DFT results

Compound  Symmetry  Case  Method  Remark  Result
cubic nickel disilicide  Fm-3m, no. 225  free-standing [110] nanowire (d = 1.97 nm), 89 atoms per repeat, as Ni30Si59, 300 K, current along the wire  PBEsol on rescaled r²SCAN geometries  not checked against measurements; the k-mesh may miscount a channel  conductance in the ballistic limit 19.4 G₀; ballistic conductance per unit cross-sectional area 0.493 ×10¹⁵ S/m²; ballistic conductance per unit area normalised by its bulk value 0.844; conductivity normalised by its bulk value at the same constant τ 0.664
cubic rhodium monosilicide  P213, no. 198  free-standing [110] nanowire (d = 0.44 nm), 8 atoms per repeat, as Rh4Si4, 300 K, current along the wire  PBEsol + non-self-consistent spin-orbit coupling on rescaled r²SCAN geometries  not checked against measurements; partly reconstructed from the ideal cut  conductance in the ballistic limit 1.43 G₀; ballistic conductance per unit cross-sectional area 0.715 ×10¹⁵ S/m²; ballistic conductance per unit area normalised by its bulk value 7.22; conductivity normalised by its bulk value at the same constant τ 9.29
hexagonal cobalt metal  P63/mmc, no. 194  free-standing [0001] nanowire (d = 0.45 nm), 6 atoms per repeat, 300 K, current along the wire  DFT (PBEsol)  not checked against measurements  conductance in the ballistic limit 4.74 G₀; ballistic conductance per unit cross-sectional area 2.35 ×10¹⁵ S/m²; ballistic conductance per unit area normalised by its bulk value 1.69; conductivity normalised by its bulk value at the same constant τ 1.80; relative contribution of the majority spin channel to the total ballistic conductance 32 %
cubic tantalum metal  Im-3m, no. 229  free-standing [111] nanowire (d = 0.98 nm), 12 atoms per repeat, 300 K, current along the wire  PBEsol on rescaled r²SCAN geometries  not checked against measurements; functionals differ widely on its moments  ballistic conductance at E − E_F = -0.2 eV 8.50 G₀; ballistic conductance at E − E_F = -0.1 eV 10.4 G₀; ballistic conductance at E − E_F = +0.1 eV 10.2 G₀; ballistic conductance at E − E_F = +0.2 eV 9.12 G₀
cubic platinum  Fm-3m, no. 225  free-standing [110] nanowire (d = 0.64 nm), 6 atoms per repeat, 300 K, current along the wire  DFT (PBEsol)  not checked against measurements  ballistic conductance at E − E_F = -0.2 eV 6.88 G₀; ballistic conductance at E − E_F = -0.1 eV 7.14 G₀; ballistic conductance at E − E_F = +0.1 eV 6.78 G₀; ballistic conductance at E − E_F = +0.2 eV 6.53 G₀
cubic titanium mononitride  Fm-3m, no. 225  free-standing [100] nanowire (d = 0.83 nm), 24 atoms per repeat, as Ti12N12, 300 K, current along the wire  PBEsol on rescaled r²SCAN geometries  not checked against measurements  ballistic conductance at E − E_F = -0.2 eV 6.48 G₀; ballistic conductance at E − E_F = -0.1 eV 7.49 G₀; ballistic conductance at E − E_F = +0.1 eV 7.99 G₀; ballistic conductance at E − E_F = +0.2 eV 7.97 G₀
orthorhombic platinum monosilicide  Pnma, no. 62  free-standing [100] nanowire (d = 0.74 nm), 16 atoms per repeat, as Pt8Si8, 300 K, current along the wire  PBEsol on rescaled r²SCAN geometries  not checked against measurements; partly reconstructed from the ideal cut  ballistic conductance at E − E_F = -0.2 eV 2.37 G₀; ballistic conductance at E − E_F = -0.1 eV 1.70 G₀; ballistic conductance at E − E_F = +0.1 eV 2.18 G₀; ballistic conductance at E − E_F = +0.2 eV 2.24 G₀
orthorhombic titanium disilicide  Fddd, no. 70  free-standing [010] nanowire (d = 0.95 nm), with a the shortest axis and c the longest, 42 atoms per repeat, as Ti14Si28, 300 K, current along the wire  PBEsol on rescaled r²SCAN geometries  not checked against measurements; partly reconstructed from the ideal cut  ballistic conductance at E − E_F = -0.2 eV 2.98 G₀; ballistic conductance at E − E_F = -0.1 eV 2.93 G₀; ballistic conductance at E − E_F = +0.1 eV 3.45 G₀; ballistic conductance at E − E_F = +0.2 eV 3.09 G₀
cubic iridium  Fm-3m, no. 225  free-standing [110] nanowire (d = 0.97 nm), 14 atoms per repeat, 300 K, current along the wire  PBEsol on rescaled r²SCAN geometries  not checked against measurements; functionals differ widely on its moments  conductance in the ballistic limit 18.6 G₀; ballistic conductance per unit cross-sectional area 1.99 ×10¹⁵ S/m²; ballistic conductance per unit area normalised by its bulk value 0.972; conductivity normalised by its bulk value at the same constant τ 0.602; relative contribution of the majority spin channel to the total ballistic conductance 52 %
Rh  Fm-3m  free-standing 0.98 nm diameter [100] nanowire, 21 atoms per repeat, 300 K, current along the wire  PBEsol on rescaled r²SCAN geometries  not checked against measurements; functionals differ widely on its moments  conductance in the ballistic limit 10.6 G₀; ballistic conductance per unit cross-sectional area 1.09 ×10¹⁵ S/m²; ballistic conductance per unit area normalised by its bulk value 0.456; conductivity normalised by its bulk value at the same constant τ 0.169
hexagonal tungsten monocarbide  P-6m2, no. 187  free-standing [2-1-10] nanowire (d = 0.43 nm), 4 atoms per repeat, as W2C2, 300 K, current along the wire  PBEsol + non-self-consistent spin-orbit coupling on rescaled r²SCAN geometries  not checked against measurements; partly reconstructed from the ideal cut  ballistic conductance at E − E_F = -0.2 eV 2.01 G₀; ballistic conductance at E − E_F = -0.1 eV 2.51 G₀; ballistic conductance at E − E_F = +0.1 eV 3.00 G₀; ballistic conductance at E − E_F = +0.2 eV 2.98 G₀
hexagonal osmium  P63/mmc, no. 194  free-standing [0001] nanowire (d = 0.73 nm), 13 atoms per repeat, 300 K, current along the wire  PBEsol on rescaled r²SCAN geometries  not checked against measurements; functionals differ widely on its moments  ballistic conductance at E − E_F = -0.2 eV 8.45 G₀; ballistic conductance at E − E_F = -0.1 eV 9.10 G₀; ballistic conductance at E − E_F = +0.1 eV 8.32 G₀; ballistic conductance at E − E_F = +0.2 eV 7.91 G₀